InGaZnO$_{4}$ (amorphous, bare surface), surface In atom (bonded to 4 O, and to Cl of the adsorbate; 1.2 Å below the adsorbate-free surface's top heavy atom) beside intact adsorbed MoO2Cl2, surface coverage 0.86 nm⁻²
functional: r²SCAN+rVV10
remark: one small patch, and a learned potential made the glass; partly dissociated, with a bond stretched by over 18%; at best metastable, as a reacted form is lower
minimum In–O bond length: 1.97 Å
largest bonded In–O distance: 2.33 Å
In(surface)-Cl(adsorbate) bond distance: 2.54 Å

freestanding HfO$_{2}$ membrane with (111) faces and 5 cation layers, derived from the monoclinic P21/c polymorph, bare slab subjected to a biaxial strain of +3%
functional: one-shot HSE06 on r²SCAN+rVV10 orbitals and geometries
remark: not checked against measurements; the k-mesh can miss a band edge
E$_{vac}$ − E$_{CBM}$(bulk) averaged over both faces: 2.26 eV

diamond cubic Si in Fd-3m, As on Si's site, in the growth that favours it most, with chemical potentials relative to the elements of -0.24 eV for As and 0 eV for Si
functional: r²SCAN with HSE06 band edges
remark: not checked against measurements
formation energy at the VBM for charge state +1: -0.24 eV
defect formation enthalpy with the Fermi energy at midgap: 0.33 eV

SiO$_{2}$(101) (α-cristobalite) with a surface hydroxyl density of 4.9 nm⁻² in the form of single silanols, etch step (*NH)2(*O)SiF + HF(g) + HF(g) → (*NH)(*O)SiF2···*NH2 + HF(g) (HF adding across the Si-N back bond, with a second HF as the proton's relay; NH in place of two of the site's O neighbours), cell area 1.63 nm²
functional: ωB97M-V//r²SCAN+rVV10 with a CCSD(T) cluster correction
remark: r2SCAN+rVV10 missed its lab check on barriers; a higher saddle may lie on the way; the saddle covers only a later part of the step
barrier height measured from the adsorbed state: 0.46 eV
transition-state energy relative to the separated reactants: -0.34 eV

Mo(110)-(2×1)-O (θ = 1/2, 3-fold hollow sites), C atom (in C8H8O2Ru; bonded to O and Ru, and to 3 Mo of the surface) of reacted tricarbonyl(1,3-cyclohexadiene)ruthenium (split into C8H8O2Ru (on Mo and O) and CO (on Mo)), surface coverage 0.89 nm⁻²
functional: PBEsol ΔSCF on r²SCAN+rVV10 geometries
remark: its lab check passed, but had no case like this; other products may be lower
binding energy E$_{b}$ of the carbon 1s level with respect to the Fermi energy after calibration to one experimental line: 285.46 eV

an intermediate of the gas-phase ligand exchange MoOCl3 + AlI3 → MoOCl2I + AlClI2, doublet, with both the old and the new bonds
functional: ωB97M-V//ωB97X-D3(BJ)
remark: not checked against measurements
H − H(separated reactants) at 298 K: -116.3 kJ mol⁻¹

Ru(0001), with a quarter layer of O in hcp hollows (2×2), C atom (bonded to O and S, and to 3 Ru of the surface) of intact adsorbed COS, coverage 0.99 per nm²
functional: r²SCAN ΔSCF on r²SCAN+rVV10 geometries
remark: not checked against measurements; partly dissociated, with a bond stretched by over 18%; at best metastable, as a reacted form is lower
XPS chemical shift of C 1s vs. C bonded to O and S in the free COS molecule, corrected by adding the adsorbate-free surface's work function: -4.66 eV
initial-state part of the C 1s shift (relative to C bonded to O and S in gaseous COS, after adding the adsorbate-free surface's work function): -0.32 eV
final-state (screening) part of the C 1s shift (relative to C bonded to O and S in gaseous COS, after adding the adsorbate-free surface's work function): -4.34 eV

Ta$_{2}$AlC MAX phase
functional: r2SCAN meta-GGA
remark: not checked against measurements
ħ²ω_p² (Drude, E ∥ a): 34.6 eV²
cc component of the squared intraband plasma frequency, (ħω_p,cc)²: 6.44 eV²

I⁻ + S channel in DEA to gaseous SI
functional: r²SCAN-D4//ωB97X-D3(BJ)
remark: not checked against measurements
thermodynamic threshold energy at 0 K: -0.63 eV